DFT results

An In atom (neighbours O at 2.16, 2.21, 2.30, 2.30 and 2.46 Å; nearest metal Zn at 3.11 Å; 2.21 Å from the defect) with the most spin in its sphere at an O vacancy (charge +1; the missing O was bonded to 1 In and 2 Zn; nearest metals Zn at 2.1 Å, Zn at 2.2 Å, In at 2.2 Å, Zn at 3.5 Å and In at 5.0 Å) in InGaZnO₄ in a low-density amorphous state at 5.24 g/cm³ was studied in r2SCAN (remark: a learned potential made the glass; this form is never the stable one in HSE06), where its s-like net spin within the atom's PAW radius equals 0.125 electrons, its spin-up minus spin-down p occupancy of the atom's PAW sphere equals 0.056 electrons and its on-site d spin population (PAW sphere) equals 0.004 electrons.